Calculated properties

We ran HSE06 on Y₃SBr₇ (P3m1) and found that its calculated minimum direct band gap is 4.29 eV and its calculated band gap with SOC is 4.21 eV.